We ran r2SCAN+D3(BJ) on a nanosheet of ZrHf$_2$S$_3$Se$_3$ (space group P31m) (layer count 2) (remark: doubtful) and found that its CBM depth below vacuum is 5.13 eV.

When the (11$\bar{2}$0) face of ZnRu$_4$V$_3$ (space group R$\bar{3}$m) (4.2 Å thick film) is calculated with r²SCAN, the mean nearest-neighbour distance is 2.410 Å, the vertical distance between the film's topmost and bottommost nuclei is 2.704 Å and the shortest interatomic distance is 2.317 Å.

When a hafnium-for-vanadium substitution (Hf$_\text{V}$) (site 3 of 5) in RuV$_{11}$ (space group C2/m) (1-in-22 replacement) is calculated with r²SCAN (remark: doubtful: it includes the strain energy of another functional's geometry), the ΔE$_{sub}$ is 0.99 eV.

We ran LDA on TiRh3In2 (space group P4/mmm) and found that its density of states within about 0.4 eV of the Fermi energy is 0.590 states/eV per atom.

We ran r²SCAN on a neutral missing magnesium atom (v$_\text{Mg}$) (next to 3 S and 1 Se) in Cd$_2$Mg$_2$S$_3$Se (space group Cm) (32-atom supercell, referenced to the pure elements) and found that its E$_{form}$ is 5.86 eV.

We ran PET-MAD-S 1.6 (machine-learned potential) on the (010) face of ZnHgSSe (space group Pm) (6.0 Å thick film) and found that its surface energy σ is 0.31 J/m2.

We ran PBEsol on the (11-20) surface of CdZn2S2Se (space group R3m) (7.9 Å film) and found that its VBM depth below vacuum is 5.91 eV.

We ran PBEsol on Pd$_2$BaGe (space group P6$_3$/mmc) and found that its K$_0$ is 68 GPa.

When a neutral missing aluminum atom (v$_\text{Al}$) in Al$_2$PtHf$_2$ (space group P4/mbm) (40-atom supercell, referenced to the pure elements) is calculated with PBEsol, the E$_{form}$ is 2.50 eV.

We ran LDA on a neutral missing tungsten atom (v$_\text{W}$) in Zn$_6$W (space group Fm$\bar{3}$m) (28-atom simulation cell, Zn-rich chemical potentials) and found that its E$_{form}$ is 2.37 eV.

We ran r2SCAN+rVV10 on the (11$\bar{2}$0) face of IrCdRbCl$_6$ (space group P312) (6.5 Å thick film) and found that its VBM depth below vacuum is 6.50 eV.

When a neutral Ir vacancy in Y2Ir3Rh (space group R-3m) (24-atom cell, from the pure elements) is calculated with r²SCAN, the E$_{form}$ is 2.48 eV.